Computed values

Calculations on orthorhombic PdCo₃Mn in Imm2, orthorhombic with HSE06 yield a calculated band gap of 0.00 eV. With PBEsol, we obtain for orthorhombic GaPd₂Pt in Fmmm, orthorhombic a formation energy of -0.50 eV/atom. With r2SCAN, we obtain for rhombohedral HgNaF₃ in R3c, rhombohedral a volume of 14.6 Å³/atom. With r2SCAN, we obtain for rhombohedral ordered Cd₀.₆Zn₀.₄Se₀.₄Te₀.₆ in R3m, rhombohedral (+2.25% [11̄00]/[0001] shear strain) a mean distance to the nearest neighbour of 2.629 Å, a shortest distance from Zn to its first shell of neighbours of 2.451 Å and a longest distance from Zn to its first shell of neighbours of 2.680 Å. With LDA, we obtain for trigonal Mn₂TiTe₆ in P3̄m1, trigonal (remark: doubtful: it includes the strain energy of another functional's geometry) a formation energy of -0.29 eV/atom. Calculations on rhombohedral ordered Mg₀.₂₅Hg₀.₇₅S₀.₅Se₀.₅ in R3m, rhombohedral (-1% (0001) biaxial strain) with PBEsol yield a reflectance at 589 nm of 27.74 %, a refractive index at 589 nm of 3.051, an extinction coefficient at 589 nm of 0.691, a refractive index at 193 nm of 2.107 and an extinction coefficient at 193 nm of 1.671. With SG4, we obtain for rhombohedral Bi₂SrS₄ in R3̄m, rhombohedral (remark: doubtful: it includes the strain energy of another functional's geometry) a formation energy of -0.81 eV/atom. Calculations on orthorhombic Al₂NiSc in Cmcm, orthorhombic (under uniaxial strain of +2.4% in the [100] direction) with PBEsol yield a volume of 15.7 Å³/atom.